Calculated properties

formula & system & method & remark & result \\
\hline
cyclo[CH2CH2CH2CH2CH2CH2] adsorbed on RuSi(110) (CsCl structure) with mixed Ru/Si termination & - & rev-vdW-DF2 & this method missed its lab check & E_ads (negative if bound) -0.56 eV; formation energy with CH4(g) and H2(g) as reference states 3.25 eV \\
H2O adsorbed on α-cristobalite SiO2(101) with 2.4 OSiMe3 and 2.4 OH per nm² & coverage 0.61 per nm², intact & ωB97M-V//r2SCAN+rVV10 & not checked against measurements; one of several forms of this termination & adsorption energy E_ads (negative = exothermic) -0.75 eV \\
SiH3(NMe2) adsorbed on bare monoclinic HfO2(001) & coverage 0.95 per nm², intact & rev-vdW-DF2//r2SCAN+rVV10 & not checked against measurements; the surface is metastable, as it has a lower form; at best metastable, as a reacted form is lower in r2SCAN+rVV10; a bond of the surface opens & adsorption energy E_ads (negative = exothermic) -1.67 eV \\
MoO2Cl2 on the (110) surface of molybdenum precovered with 14.3 zinc atoms per nm² & surface cell area 1.12 nm² & rev-vdW-DF2 & this method missed its lab check on clean surfaces & E_ads (negative if bound) -1.26 eV \\
thiophene adsorbed on bare Si(100), with buckled dimers (p(2×2)) & non-dissociative adsorption, θ = 0.85 nm⁻² & HSE06-D3//r2SCAN+rVV10 & the same calculation in r2SCAN+rVV10 missed its lab check & adsorption energy E_ads (negative = exothermic) -2.52 eV \\
HCl adsorbed on hydroxylated α-Al2O3(0001), with 5.1 terminal OH and 5.1 bridging OH per nm² & non-dissociative adsorption, θ = 0.73 nm⁻² & HSE06-D3//r2SCAN+rVV10 & not checked against measurements; at best metastable, as a reacted form is lower in r2SCAN+rVV10 & adsorption energy E_ads (negative = exothermic) -0.23 eV \\
Hf(OiPr)4 adsorbed on Ru(0001), with a quarter layer of O in hcp hollows (2×2) & coverage 0.57 per nm², intact & r2SCAN+rVV10 & not checked against measurements; counts from the monomer, though the vapour can be largely dimers & adsorption energy E_ads (negative = exothermic) -3.33 eV \\
dicobalt hexacarbonyl tert-butylacetylene adsorbed on β-Si3N4(0001) with 6.0 OH and 6.0 NH per nm² & non-dissociative adsorption, θ = 0.67 nm⁻² & ωB97M-V//r2SCAN+rVV10 & not checked against measurements; the surface is metastable, as it has a lower form & adsorption energy E_ads (negative = exothermic) -0.97 eV \\